{"formula": "Na2CoAgH6", "sg": "P-3m1, No. 164", "xc": "DFT (r2SCAN)", "electron effective mass [electron masses]": 0.61}
{"formula": "Er2O2(CN2)", "sg": "P-3m1, No. 164", "xc": "DFT (r2SCAN)", "electron effective mass [electron masses]": 0.70}
{"formula": "CsPF6", "sg": "R-3, No. 148", "xc": "DFT (r2SCAN)", "electron effective mass [electron masses]": 0.55}
{"formula": "BiMgPaO6", "sg": "P312, No. 149", "xc": "DFT (r2SCAN)", "electron effective mass [electron masses]": 2.10}
{"formula": "MnSnF4", "sg": "I41md, No. 109", "xc": "r2SCAN+U", "electron effective mass [electron masses]": 2.00}
{"formula": "CsRb2ScCl6", "sg": "P21/c, No. 14", "xc": "r2SCAN+rVV10", "electron effective mass [electron masses]": 8.50}
{"formula": "Tl2YInCl6", "sg": "R3, No. 146", "xc": "r2SCAN+rVV10", "electron effective mass [electron masses]": 1.40}
{"formula": "Rb3Ce2TmS6", "sg": "C2/m, No. 12", "xc": "r2SCAN+rVV10", "electron effective mass [electron masses]": 0.93}